DFT results

r2SCAN on HSE06 geometries gives a Ca substitutional on Al adjacent to a Si substitutional on Al in sapphire (aluminum(III) oxide) (charge -1, spin 1/2, about C1 symmetry, nucleus: Ca with 6 O at 2.06 to 2.29 Å, part of the defect, 3.1 Å from the atom with the most spin) (remark: this charge is never the stable one; the isotropic part lacks core polarization) an isotropic ⁴³Ca hyperfine coupling a of -0.06 MHz and an axial ⁴³Ca hyperfine coupling b (A∥ = a + 2b) of -0.08 MHz.
PBEsol on HSE06 geometries predicts that Ca on Zr's site next to Ta on Zr's site in monoclinic ZrO2 in P21/c (charge 0, spin 1/2, about C1 symmetry, nucleus: Ca with 7 O at 2.25 to 2.41 Å, part of the defect, 2.28 Å from the atom with the most spin) (remark: this charge is never the stable one; the isotropic part lacks core polarization) has an isotropic ⁴³Ca hyperfine coupling a of 2.16 MHz and an axial ⁴³Ca hyperfine coupling b (A∥ = a + 2b) of -0.14 MHz.